First-principles data

reaction 4/3 Al(CH3CH(CH2)CH3)3(g) + 1/2 [RhCl(CO)2]2(g) → RhAl(s) + 1/3 AlCl3(g) + 4 CH3C(CH2)CH3(g) + 2 CO(g) + 2 H2(g) by rev-vdW-DF2 (remark: this method missed its lab check, putting depositions too far uphill) -> ZPE-uncorrected reaction energy (electronic energies only) 1.29 eV, Gibbs free energy change at 200 °C for gaseous reactants and products each at 1 bar -3.87 eV, Gibbs free energy change at 300 °C for gaseous reactants and products each at 1 bar -4.80 eV, Gibbs free energy change at 400 °C for gaseous reactants and products each at 1 bar -5.73 eV
the reaction 5 MoI4(g) + 16 SiH2I2(g) → Mo5Si3(s) + 13 SiI4(g) + 16 H2(g) by RPBE//rev-vdW-DF2 (remark: this method missed its lab check, putting depositions too far uphill) -> ZPE-uncorrected reaction energy (electronic energies only) -7.99 eV, Gibbs free energy change at 200 °C for gaseous reactants and products each at 1 bar -10.11 eV, Gibbs free energy change at 300 °C for gaseous reactants and products each at 1 bar -10.46 eV, Gibbs free energy change at 400 °C for gaseous reactants and products each at 1 bar -10.83 eV
reaction 1/2 [ScCl3]2(g) + 5/6 Si3H8(g) → ScSi(s) + 3/2 SiCl2(g) + 10/3 H2(g) by optB88-vdW//rev-vdW-DF2 (remark: this method missed its lab check, putting depositions too far uphill) -> ZPE-uncorrected reaction energy (electronic energies only) 3.19 eV, Gibbs free energy change at 200 °C for gaseous reactants and products each at 1 bar 1.13 eV, Gibbs free energy change at 300 °C for gaseous reactants and products each at 1 bar 0.75 eV, Gibbs free energy change at 400 °C for gaseous reactants and products each at 1 bar 0.36 eV
the reaction 6 AlH3(N(CH3)3)(g) + WCl6(g) → W(s) + 6 AlCl(g) + 6 N(CH3)3(g) + 9 H2(g) by r2SCAN+rVV10//rev-vdW-DF2 (remark: this method missed its lab check, putting depositions too far uphill) -> ZPE-uncorrected reaction energy (electronic energies only) 5.95 eV, Gibbs free energy change at 200 °C for gaseous reactants and products each at 1 bar -3.68 eV, Gibbs free energy change at 300 °C for gaseous reactants and products each at 1 bar -5.54 eV, Gibbs free energy change at 400 °C for gaseous reactants and products each at 1 bar -7.41 eV